DFT results

(110)-oriented Sr<sub>5</sub>Au<sub>4</sub>Ge surface (P4/mmm, #123), film thickness 10.6 Å / r²SCAN / work function 2.67 eV
NbMoSe<sub>4</sub> (C2/m, #12), 2D form, 2-layer slab / r²SCAN / work function 5.68 eV
RhCoPt2 (R-3m), (11-20) surface, 4.0 Å film / r²SCAN (remark: doubtful) / work function 4.75 eV
(101)-oriented Sc<sub>3</sub>RhCo<sub>2</sub> surface (P4/mmm, #123), film thickness 8.9 Å / HSE06 (remark: doubtful) / work function 3.51 eV